Simulation summary

With DFT (r2SCAN), we obtain for a Ga atom (bonded to 5 O; 3.96 Å from the defect) at an O vacancy (charge 0; the missing O was bonded to 3 Ga; nearest metals Ga at 1.7 Å, Ga at 1.7 Å, Ga at 2.1 Å, Ga at 3.1 Å and Ga at 3.2 Å) in am-Ga<sub>2</sub>O<sub>3</sub> (remark: such values missed their lab check; a learned potential made the glass) a NQCC C_Q for Ga-71 of 23.5 MHz and a η<sub>Q</sub> of 0.79.

Calculations on interstitial P diffusion in IrO<sub>2</sub> (iridium(IV) oxide) in No. 136 (direction of minimum diffusivity, lying in the (001) plane) with PBEsol + harmonic transition-state theory on rescaled r2SCAN geometries and vibrations (remark: not checked against measurements; one saddle of the network is mostly a move of host atoms, with an assumed prefactor; most of the impurity would be trapped at vacancies, so a measured diffusivity would be lower; reaching this path from the most stable site may cost more) yield a base-10 logarithm of the diffusivity D (m²/s) at 100 °C of -43.2, a base-10 logarithm of the diffusivity D (m²/s) at 400 °C of -26.6, a base-10 logarithm of the diffusivity D (m²/s) at 800 °C of -18.9, an apparent activation energy of the diffusion coefficient at 400 °C of 2.75 eV and a base-10 logarithm of the Arrhenius prefactor for diffusion in m²/s at 400 °C of -6.0.

With PBEsol (partly with r2SCAN force constants) + T-matrix, we obtain for a Cr atom occupying a Ge lattice site (CrGe) in zinc-blende Ge<sub>0.5</sub>Si<sub>0.5</sub> (ordered model, q = -1, spin moment 3 μ<sub>B</sub>) (remark: not checked against measurements; leaves out scattering by the defect's spin or reorientation; rough, as its electronic state depends on the k-points; the real, disordered material conducts heat much less well) a lowest frequency of resonant phonon scattering, identified from phase shifts, sharp or broad of 0.97 THz.

With ωB97M-V//ωB97X-D3(BJ), we obtain for the protonolysis reaction GaF<sub>3</sub> + CH<sub>3</sub>C(O)OH → Ga(CH<sub>3</sub>C(O)O)F<sub>2</sub> + HF in the gas phase an enthalpy of reaction at 298 K of -60.5 kJ/mol, a Gibbs free energy change for the reaction at 100 °C and 1 bar of -49.2 kJ/mol, a Gibbs free energy change for the reaction at 200 °C and 1 bar of -46.1 kJ/mol, a Gibbs free energy change for the reaction at 300 °C and 1 bar of -43.2 kJ/mol and a Gibbs free energy change for the reaction at 400 °C and 1 bar of -40.3 kJ/mol.

Calculations on a complex of a Ti atom occupying an Al lattice site and a Mg atom occupying an Al lattice site (TiAl–MgAl) in 2H-aluminium nitride (charge -1, spin 1/2, about Cs symmetry, nucleus: Al with 4 N at 1.85 to 1.90 Å, 3.18 Å from the atom with the most spin, mean of 2 alike) with DD-PBE0 on HSE06 geometries (remark: the isotropic part lacks core polarization) yield a ²⁷Al isotropic hyperfine coupling constant of 11.6 MHz and a ²⁷Al anisotropic hyperfine constant b (A∥ = a + 2b) of 0.96 MHz.

Calculations on an In atom (with a share of the trapped electrons; neighbours O at 2.08, 2.15, 2.32, 2.33 and 2.47 Å; nearest metal In at 3.04 Å; 1.84 Å from the defect) at an O vacancy with one H 2.3 Å away (charge -1; as H on metal; the missing O was bonded to 2 In and 1 Zn; the metals nearest to the vacant site are In at 1.6 Å, In at 1.8 Å, Zn at 2.3 Å, Zn at 2.8 Å and Zn at 3.3 Å) in a-In–Ga–Zn–O with cation ratio In:Ga:Zn = 2:1:2 with r2SCAN ΔSCF (remark: not checked against measurements; a learned potential made the glass; metals trap two of the electrons, and in HSE06 such forms are almost never as stable as charge +1; without the cell's charged background, about 0.2 eV higher per unit of positive charge) yield an In 3d core-level shift (CLS) from the mean In binding energy in the pristine film of -0.36 eV.

Calculations on an O vacancy near the interface of HfO<sub>2</sub>/SiO<sub>2</sub> on Si(001) (depth 3.6 Å into a-HfO<sub>2</sub> from the second SiO<sub>2</sub>–HfO<sub>2</sub> interface (interface 3), bonded to 3 Hf) with hybrid DFT (HSE06) (remark: one site in one model; a metastable level; this method missed its lab check) yield an ε<sub>vert</sub>(+1→0) − E<sub>V</sub>(Si) of 1.39 eV, a lattice relaxation energy following the vertical +1 → 0 transition of 0.87 eV and a 1D configuration coordinate offset ΔQ, charge states +1/0 of 4.3 amu^½ Å.

With hybrid DFT (HSE06), we obtain for Ba on Hf's site next to C on O's site in monoclinic HfO2 in P21/c (charge +1, spin 1/2, on the O site with 3 Hf at a mean 2.08 Å, about C1 symmetry, nucleus: Hf with 7 O at 2.03 to 2.24 Å and 1 C at 2.46 Å, 2.46 Å from the atom with the most spin) (remark: this charge is never the stable one) a Voronoi spin population of the atom of 0.041 electrons and a d-orbital spin population in the atom's PAW sphere of 0.034 electrons.

Calculations on Ca segregated to the Σ3(110) twist grain boundary of bcc Mo (0.84 nm² per solute atom) with RPBE (remark: the same calculation in r2SCAN missed its lab check) yield a segregation energy at the most stable site, relative to a substitutional site in bulk Mo (negative = favorable segregation) of -0.03 eV.

With HSE06-D3(BJ)//r2SCAN+rVV10, we obtain for the reaction Hf* + 4 F* + SiCl4(g) → Hf vacancy + HfF3Cl(g) + SiFCl3(g) at a top Hf atom (originally bonded to 6 F) on HfF4(-111) (1.78 nm² cell) (remark: r2SCAN+rVV10 missed its lab check on which materials etch) an overall energy of reaction per atom etched of 2.48 eV.

With rev-vdW-DF2//r2SCAN+rVV10, we obtain for the reaction F(g) → F(surface) on clean Cu(100) surface after uptake of 1.0 F atoms/nm² (lateral cell area of 1.01 nm²) (remark: r2SCAN+rVV10 missed its lab check) a mean energy change of the reaction on going from zero to this coverage of -4.15 eV.

With DFT (PBEsol), we obtain for Ca-substituted ZnO in the rocksalt structure (Ca cation-site fraction 16.7%) (relaxed lattice parameters and positions (zero stress), one Zn<sub>40</sub>Ca<sub>8</sub>O<sub>48</sub> SQS, no configurational averaging) (remark: the same calculation in HSE06 missed its lab check) a calculated band gap (counting any defect levels) of 1.38 eV.